crystal & case & method & remark & result \\
\hline
1,3-cyclohexadiene adsorbed on Ni(111) & chd: 1,3-cyclohexadiene & rev-vdW-DF2 & this method missed its lab check on binding energies & free energy of adsorption with harmonic vibrational contributions at 200 °C and 10 Pa -0.50 eV; free energy of adsorption with harmonic vibrational contributions at 300 °C and 10 Pa -0.22 eV; free energy of adsorption with harmonic vibrational contributions at 400 °C and 10 Pa 0.05 eV \\
bare Ru(0001) & tetrakis(dimethylamido)titanium adsorbed on a full inhibitor layer of acetylacetone (enol) (bound by Hacac → C5H7O2* + ½ H2; 2.5 per nm²), less one molecule per cell,, 1.57 nm² cell, gas at 10 Pa & transition-state theory on optB88-vdW//r2SCAN+rVV10 & not checked against measurements; with estimated vibrations & base-10 logarithm of the equilibrium fractional coverage of the intact adsorbate at 250 °C, without reactions -5.5 \\
atomic W adsorbed on W(110) & - & rev-vdW-DF2 & - & net Bader charge of the adsorbate -0.18 e; work function shift on adsorption at 1 adsorbate per 1.14 nm² -0.45 eV; maximum harmonic vibrational wavenumber of the adsorbate 187 cm^-1 \\
the gas-phase reaction RhO2 → Rh + O2 & - & CCSD(T)//PBE0-D3(BJ) & not checked against measurements; the program warned about an electronic state; spin-orbit coupling is treated only roughly; a ground state's spin is unsure & enthalpy of reaction at 298 K 403.4 kJ/mol \\
gas-phase dissociation [(LiCl)2]⁺ → LiCl⁺ + LiCl & - & ωB97M-V//ωB97X-D3(BJ) & not checked against measurements & ΔE$_{diss}$(0 K) 2.40 eV \\
reaction Ti(N(CH3)2)2* + H* → Ti(N(CH3)2)* + HN(CH3)2* on Si/Ti-terminated Ti5Si3(0001) & - & harmonic transition-state theory on RPBE//rev-vdW-DF2 & the program warned about an electronic state; its magnetic state may differ from rev-vdW-DF2's; the saddle is only one stage's, and another may be higher; DFT didn't follow the whole path & log₁₀(k_−1/s⁻¹), reverse step, per site with θ = 1 for each reacting adsorbate, T = 300 °C 8.7 \\
the reaction CH3C(N)NC(CH2)O* → CH3C(N)NC(CH)O* + H* on Cu(111) & - & harmonic transition-state theory on r2SCAN+rVV10//rev-vdW-DF2 & the same calculation in rev-vdW-DF2 missed its lab check on barriers & log10 of the forward rate coefficient in s⁻¹ at 200 °C 0.4; log10 of the forward rate coefficient in s⁻¹ at 300 °C 2.7; log10 of the forward rate coefficient in s⁻¹ at 400 °C 4.3; log₁₀(k_−1/s⁻¹), reverse step, per site with θ = 1 for each reacting adsorbate, T = 300 °C 7.6 \\
bare Mo(110) slab & reaction Ta(NMe2)5 → TaC8H24N4* + C2H6N* (Ta(NMe2)5 = pentakis(dimethylamido)tantalum), slab cell with a surface area of 1.12 nm² & RPBE//r2SCAN+rVV10 & r2SCAN+rVV10 missed its lab check on barriers; the adsorbed molecule has a nearly broken bond; the saddle may be that of another motion & reaction barrier from the adsorbed state 0.28 eV \\